Computed values

At the HSE06+D3 level, As1 Cd1 In1 S1 (R3m, no. 160) shows a ΔHf of -0.49 eV per atom.

At the HSE06 level, F1 Hf4 In2 N8 Na3 (P-3m1, no. 164) shows a ΔHf of -1.24 eV per atom.

According to HSE06+D3, F2 La1 (P63/mmc, no. 194) has a ΔHf of -3.67 eV per atom.

According to r2SCAN, C2 Mo2 N2 Nb1 Ta1 (Pmm2, no. 25) has a ΔHf of -0.73 eV per atom.

According to rev-vdW-DF2, KBi(CO3)2 (P21) has a ΔHf of -1.58 eV per atom.

At the r²SCAN+D4 level, As1 Si1 (R3m, no. 160) shows a ΔHf of -0.10 eV per atom.

At the r²SCAN+rVV10 level, In3 Te3 Tl1 (Pnnm, no. 58) shows a ΔHf of -0.42 eV per atom.

At the r²SCAN+rVV10 level, Bi4 O4 Sb5 Ta16 Y4 (Cmmm, no. 65) shows a ΔHf of -0.84 eV per atom.

According to r2SCAN, Ge1 O13 Pb2 Ta4 (P21, no. 4) has a ΔHf of -2.62 eV per atom.

At the r2SCAN level, LiVO3 (Cc) shows a ΔHf of -2.51 eV per atom.

At the r2SCAN level, C4 Hf12 Mg3 N12 Y1 (Im-3m, no. 229) shows a ΔHf of -1.66 eV per atom.

According to PBEsol, C15 LaMg2 has a ΔHf of -0.10 eV per atom.